Calculated properties

At the harmonic transition-state theory on RPBE//rev-vdW-DF2 level, the reaction Ir(acac)* → Ir* + acac* on Ir(111) (acac: acetylacetonate) shows a log10 of the forward rate constant in s⁻¹ at 200 °C of -0.7, a log10 of the forward rate constant in s⁻¹ at 300 °C of 1.8, a log10 of the forward rate constant in s⁻¹ at 400 °C of 3.6 and a log10 of the reverse rate coefficient in s⁻¹ per surface site at 300 °C, for unit coverages of the reacting species of 8.4. According to harmonic transition-state theory on optB88-vdW//rev-vdW-DF2, the reaction Zn(dmap)* → Zn* + dmap* on Cu(111) (dmap: 1-dimethylamino-2-propoxide) (remark: the same calculation in rev-vdW-DF2 missed its lab check on barriers) has a log10 of the forward rate constant in s⁻¹ at 200 °C of 5.3, a log10 of the forward rate constant in s⁻¹ at 300 °C of 6.6, a log10 of the forward rate constant in s⁻¹ at 400 °C of 7.5 and a log10 of the reverse rate coefficient in s⁻¹ per surface site at 300 °C, for unit coverages of the reacting species of 9.6. At the harmonic transition-state theory on rev-vdW-DF2 level, Mo(OH)Cl<sub>4</sub>* → MoOCl<sub>4</sub>* + H* on Mo(321) (remark: this method missed its lab check on barriers) shows a log10 of the forward rate constant in s⁻¹ at 200 °C of 6.6, a log10 of the forward rate constant in s⁻¹ at 300 °C of 7.8, a log10 of the forward rate constant in s⁻¹ at 400 °C of 8.7 and a log10 of the reverse rate coefficient in s⁻¹ per surface site at 300 °C, for unit coverages of the reacting species of -2.6. According to harmonic transition-state theory on RPBE//rev-vdW-DF2, the reaction HCO* → CH* + O* on Rh(111) has a log10 of the forward rate constant in s⁻¹ at 200 °C of -1.5, a log10 of the forward rate constant in s⁻¹ at 300 °C of 1.0, a log10 of the forward rate constant in s⁻¹ at 400 °C of 2.8 and a log10 of the reverse rate coefficient in s⁻¹ per surface site at 300 °C, for unit coverages of the reacting species of -1.3. According to harmonic transition-state theory on rev-vdW-DF2, cyclo[C(CH<sub>3</sub>)(SiCl<sub>2</sub>)CHCHCHCH]* dissociation to cyclo[C(CH<sub>3</sub>)(SiCl)CHCHCHCH]* + Cl* over the Sc/Si-terminated (010) surface of ScSi (indexed with c < a < b) (remark: this method missed its lab check on barriers) has a log10 of the forward rate constant in s⁻¹ at 200 °C of 10.2, a log10 of the forward rate constant in s⁻¹ at 300 °C of 10.8 and a log10 of the forward rate constant in s⁻¹ at 400 °C of 11.2. At the harmonic transition-state theory on RPBE//rev-vdW-DF2 level, the reaction Ti(NH3)CpCl3* → Ti(HCl)(NH2)CpCl2* on N/Ti-terminated TiN(100) (remark: probably too high; only an estimate, as no saddle converged) shows a log10 of the forward rate constant in s⁻¹ at 200 °C of -9.5, a log10 of the forward rate constant in s⁻¹ at 300 °C of -5.1, a log10 of the forward rate constant in s⁻¹ at 400 °C of -2.0 and a log10 k<sub>r</sub> (s⁻¹) for the reverse reaction at 300 °C of 4.8. At the harmonic transition-state theory on RPBE//rev-vdW-DF2 level, AlH(CH<sub>3</sub>)<sub>2</sub>* → AlH(CH<sub>3</sub>)* + CH<sub>3</sub>* on the Al-terminated γ-TiAl (110) surface (remark: only an estimate, as no saddle converged) shows a log10 of the forward rate constant in s⁻¹ at 200 °C of 9.9, a log10 of the forward rate constant in s⁻¹ at 300 °C of 10.4, a log10 of the forward rate constant in s⁻¹ at 400 °C of 10.8, a log10 of the reverse rate coefficient in s⁻¹ per surface site at 300 °C, for unit coverages of the reacting species of 8.2 and a log10 of the probability of reaction per surface impingement from the gas at 300 °C of -0.6. At the harmonic transition-state theory on RPBE//rev-vdW-DF2 level, the reaction Al(iPr-amd)(CH3)* → Al(CH3)* + iPr-amd* on Al/Ni-terminated NiAl(110) (iPr-amd: N,N'-diisopropylacetamidinate) (remark: DFT didn't follow the whole path) shows a log10 of the forward rate constant in s⁻¹ at 200 °C of 2.0, a log10 of the forward rate constant in s⁻¹ at 300 °C of 3.9, a log10 of the forward rate constant in s⁻¹ at 400 °C of 5.3 and a log10 of the reverse rate coefficient in s⁻¹ per surface site at 300 °C, for unit coverages of the reacting species of 6.9. At the harmonic transition-state theory on rev-vdW-DF2 level, the Langmuir–Hinshelwood step Al(N(CH<sub>3</sub>)<sub>2</sub>)3* + TaF<sub>5</sub>* → Al(N(CH<sub>3</sub>)<sub>2</sub>)3F* + TaF<sub>4</sub>* on the Al-terminated Al<sub>3</sub>Ta(110) slab (remark: this method missed its lab check on barriers; the barrier may be too low, as DFT didn't follow the whole path) shows a log10(k<sub>f</sub>/s⁻¹) at 200 °C, per site at unit coverages of 4.8, a log10(k<sub>f</sub>/s⁻¹) at 300 °C, per site at unit coverages of 6.3, a log10(k<sub>f</sub>/s⁻¹) at 400 °C, per site at unit coverages of 7.3 and a log10 of the reverse rate coefficient in s⁻¹ per surface site at 300 °C, for unit coverages of the reacting species of 6.5. According to harmonic transition-state theory on r²SCAN+rVV10//rev-vdW-DF2, the reaction Al(CH3CH(CH2)CH3)(acac)* → Al(CH3CH(CH2)CH3)* + acac* on Al-terminated θ-CuAl2(001) (acac: acetylacetonate) (remark: the same calculation in rev-vdW-DF2 missed its lab check on barriers; DFT didn't follow the whole path) has a log10 of the forward rate constant in s⁻¹ at 200 °C of 3.1, a log10 of the forward rate constant in s⁻¹ at 300 °C of 4.9 and a log10 of the forward rate constant in s⁻¹ at 400 °C of 6.1. At the harmonic transition-state theory on optB88-vdW//rev-vdW-DF2 level, the reaction CHCHC(O)CHC* + O* → CCHC(O)CHC* + OH* on Ru(0001) (remark: the same calculation in rev-vdW-DF2 missed its lab check on barriers) shows a log10(k<sub>f</sub>/s⁻¹) at 200 °C, per site at unit coverages of -1.9, a log10(k<sub>f</sub>/s⁻¹) at 300 °C, per site at unit coverages of 0.8, a log10(k<sub>f</sub>/s⁻¹) at 400 °C, per site at unit coverages of 2.7 and a log10 of the reverse rate coefficient in s⁻¹ per surface site at 300 °C, for unit coverages of the reacting species of 4.3. According to harmonic transition-state theory on optB88-vdW//rev-vdW-DF2, the reaction SiCl2SiCl3* → SiCl3* + SiCl2* on Si-terminated C54-TiSi2(111) precovered with 8.8 Si per nm² (1.36 nm² surface supercell) (remark: the same calculation in rev-vdW-DF2 missed its lab check on clean surfaces' barriers; the barrier may be too high, as the path starts above the reactants' lowest state) has a log10 of the forward rate constant in s⁻¹ at 200 °C of 1.5, a log10 of the forward rate constant in s⁻¹ at 300 °C of 3.5, a log10 of the forward rate constant in s⁻¹ at 400 °C of 4.9 and a log10 of the reverse rate coefficient in s⁻¹ per surface site at 300 °C, for unit coverages of the reacting species of 1.9. According to harmonic transition-state theory on optB88-vdW//rev-vdW-DF2, the reaction Al(CH3CH(CH2)CH3)2* + TiCpCl3* → Al(CH3CH(CH2)CH3)2Cl* + TiCpCl2* on Al-terminated Al3Ti(110) (remark: the same calculation in rev-vdW-DF2 missed its lab check on barriers; the program warned about an electronic state; a lower minimum lies just before the saddle) has a log10(k<sub>f</sub>/s⁻¹) at 200 °C, per site at unit coverages of 12.1, a log10(k<sub>f</sub>/s⁻¹) at 300 °C, per site at unit coverages of 11.9 and a log10(k<sub>f</sub>/s⁻¹) at 400 °C, per site at unit coverages of 11.8. According to harmonic transition-state theory on rev-vdW-DF2, SiIOCH(CH<sub>2</sub>N(CH<sub>3</sub>)<sub>2</sub>)(CH<sub>3</sub>)* → SiOCH(CH<sub>2</sub>N(CH<sub>3</sub>)<sub>2</sub>)(CH<sub>3</sub>)* + I* on the Ni/Si-terminated NiSi(111) surface (remark: this method missed its lab check on barriers) has a log10 of the forward rate constant in s⁻¹ at 200 °C of 12.1, a log10 of the forward rate constant in s⁻¹ at 300 °C of 12.1, a log10 of the forward rate constant in s⁻¹ at 400 °C of 12.1 and a log10 of the reverse rate coefficient in s⁻¹ per surface site at 300 °C, for unit coverages of the reacting species of 3.0. According to harmonic transition-state theory on RPBE//rev-vdW-DF2, the elementary step NH<sub>3</sub>* + Br* → NH<sub>2</sub>* + HBr* on hexagonal MoSi<sub>2</sub>(10-11) with Si termination (remark: the surface itself rearranges) has a log10(k<sub>f</sub>/s⁻¹) at 200 °C, per site at unit coverages of 0.2, a log10(k<sub>f</sub>/s⁻¹) at 300 °C, per site at unit coverages of 2.4 and a log10(k<sub>f</sub>/s⁻¹) at 400 °C, per site at unit coverages of 4.0. At the harmonic transition-state theory on optB88-vdW//rev-vdW-DF2 level, SiF<sub>3</sub>N(CH<sub>3</sub>)<sub>2</sub>_ad → SiF<sub>2</sub>N(CH<sub>3</sub>)<sub>2</sub>_ad + F_ad on RhSi(011) (MnP-type, Si-terminated, axes b < a < c) (remark: the same calculation in rev-vdW-DF2 missed its lab check on barriers; the saddle is mainly another motion than the bond's breaking) shows a log10 of the forward rate constant in s⁻¹ at 200 °C of 9.3, a log10 of the forward rate constant in s⁻¹ at 300 °C of 9.8, a log10 of the forward rate constant in s⁻¹ at 400 °C of 10.2, a log10 of the reverse rate coefficient in s⁻¹ per surface site at 300 °C, for unit coverages of the reacting species of -1.4 and a log10 of the probability of reaction per surface impingement from the gas at 300 °C of -0.6. According to harmonic transition-state theory on RPBE//rev-vdW-DF2, the reaction H2O* + I* → HI* + OH* on Ni-terminated δ-Ni2Si(100) (axes b < a < c) has a log10(k<sub>f</sub>/s⁻¹) at 200 °C, per site at unit coverages of -1.5, a log10(k<sub>f</sub>/s⁻¹) at 300 °C, per site at unit coverages of 0.7, a log10(k<sub>f</sub>/s⁻¹) at 400 °C, per site at unit coverages of 2.3 and a log10 of the reverse rate coefficient in s⁻¹ per surface site at 300 °C, for unit coverages of the reacting species of 11.2. According to harmonic transition-state theory on rev-vdW-DF2, cleavage of hydrogen from surface-bound CHOH, with COH and H both staying adsorbed, on TaSi<sub>2</sub>(10-12) terminated by silicon (remark: this method missed its lab check on barriers; the surface itself rearranges) has a log10 of the forward rate constant in s⁻¹ at 200 °C of 7.8, a log10 of the forward rate constant in s⁻¹ at 300 °C of 8.8, a log10 of the forward rate constant in s⁻¹ at 400 °C of 9.6 and a log10 of the reverse rate coefficient in s⁻¹ per surface site at 300 °C, for unit coverages of the reacting species of 7.3. According to harmonic transition-state theory on rev-vdW-DF2, the elementary step *H<sub>2</sub>O + *O → 2 *OH over Co(0001) (remark: this method missed its lab check on barriers; a lower minimum lies just before the saddle) has a log10(k<sub>f</sub>/s⁻¹) at 200 °C, per site at unit coverages of 10.0, a log10(k<sub>f</sub>/s⁻¹) at 300 °C, per site at unit coverages of 10.3 and a log10(k<sub>f</sub>/s⁻¹) at 400 °C, per site at unit coverages of 10.6. According to harmonic transition-state theory on RPBE//rev-vdW-DF2, cleavage of iodine from surface-bound SiBr<sub>2</sub>I, with SiBr<sub>2</sub> and I both staying adsorbed, on Mo<sub>3</sub>Si(110) terminated by silicon has a log10 of the forward rate constant in s⁻¹ at 200 °C of 11.1, a log10 of the forward rate constant in s⁻¹ at 300 °C of 11.3, a log10 of the forward rate constant in s⁻¹ at 400 °C of 11.5 and a log10 of the reverse rate coefficient in s⁻¹ per surface site at 300 °C, for unit coverages of the reacting species of 10.9. According to harmonic transition-state theory on RPBE//rev-vdW-DF2, the reaction MoH(NH2)Cp2* + H* → Mo(NH2)Cp2* + H2* on Mo/N-terminated β-Mo2N(001) (remark: further bonds break past the saddle) has a log10(k<sub>f</sub>/s⁻¹) at 200 °C, per site at unit coverages of 0.3, a log10(k<sub>f</sub>/s⁻¹) at 300 °C, per site at unit coverages of 2.7, a log10(k<sub>f</sub>/s⁻¹) at 400 °C, per site at unit coverages of 4.4 and a log10 of the reverse rate coefficient in s⁻¹ per surface site at 300 °C, for unit coverages of the reacting species of 6.9. According to harmonic transition-state theory on rev-vdW-DF2, the reaction SiI* → I* + Si* on Si-terminated TiSi(210) (axes b < c < a) (remark: this method missed its lab check on barriers) has a log10 of the forward rate constant in s⁻¹ at 200 °C of 10.7, a log10 of the forward rate constant in s⁻¹ at 300 °C of 11.0, a log10 of the forward rate constant in s⁻¹ at 400 °C of 11.2 and a log10 of the reverse rate coefficient in s⁻¹ per surface site at 300 °C, for unit coverages of the reacting species of 9.0. At the harmonic transition-state theory on rev-vdW-DF2 level, the surface reaction CH<sub>3</sub>N(CH<sub>3</sub>)CH<sub>2</sub>CHN(CH<sub>2</sub>)CH<sub>2</sub>_ads → CH<sub>2</sub>CHN(CH<sub>2</sub>)CH<sub>2</sub>_ads + N(CH<sub>3</sub>)<sub>2</sub>_ads on NiSi<sub>2</sub>(111), Si termination (remark: this method missed its lab check on barriers) shows a log10 of the forward rate constant in s⁻¹ at 200 °C of 2.9, a log10 of the forward rate constant in s⁻¹ at 300 °C of 4.6, a log10 of the forward rate constant in s⁻¹ at 400 °C of 5.8 and a log10 of the reverse rate coefficient in s⁻¹ per surface site at 300 °C, for unit coverages of the reacting species of -3.6. According to harmonic transition-state theory on optB88-vdW//rev-vdW-DF2, the reaction COH* → OH* + C* on Al/Sc-terminated Al3Sc(111) (remark: the same calculation in rev-vdW-DF2 missed its lab check on barriers; no saddle, as the path falls straight to the products) has a log10 of the forward rate constant in s⁻¹ at 200 °C of 8.9, a log10 of the forward rate constant in s⁻¹ at 300 °C of 9.7 and a log10 of the forward rate constant in s⁻¹ at 400 °C of 10.2. At the harmonic transition-state theory on rev-vdW-DF2 level, the reaction CH3NC* → CH2NC* + H* on Al/Co-terminated CoAl(110) (remark: this method missed its lab check on barriers) shows a log10 of the forward rate constant in s⁻¹ at 200 °C of 1.6, a log10 of the forward rate constant in s⁻¹ at 300 °C of 3.4, a log10 of the forward rate constant in s⁻¹ at 400 °C of 4.7 and a log10 of the reverse rate coefficient in s⁻¹ per surface site at 300 °C, for unit coverages of the reacting species of 3.4. According to harmonic transition-state theory on r²SCAN+rVV10//rev-vdW-DF2, the reaction Al(Me-amd)(CH3)2* → Al(Me-amd)(CH3)* + CH3* on Al-terminated RuAl(100) (Me-amd: N,N'-dimethylacetamidinate) (remark: the same calculation in rev-vdW-DF2 missed its lab check on barriers) has a log10 of the forward rate constant in s⁻¹ at 200 °C of 5.6, a log10 of the forward rate constant in s⁻¹ at 300 °C of 7.4, a log10 of the forward rate constant in s⁻¹ at 400 °C of 8.7, a log10 of the reverse rate coefficient in s⁻¹ per surface site at 300 °C, for unit coverages of the reacting species of 9.7 and a log10 of the probability of reaction per surface impingement from the gas at 300 °C of 0.0. At the harmonic transition-state theory on RPBE//rev-vdW-DF2 level, dissociation of adsorbed W(CH<sub>3</sub>) into W* and CH<sub>3</sub>* on W(110) shows a log10 of the forward rate constant in s⁻¹ at 200 °C of 4.7, a log10 of the forward rate constant in s⁻¹ at 300 °C of 5.8, a log10 of the forward rate constant in s⁻¹ at 400 °C of 6.6 and a log10 of the reverse rate coefficient in s⁻¹ per surface site at 300 °C, for unit coverages of the reacting species of 7.3.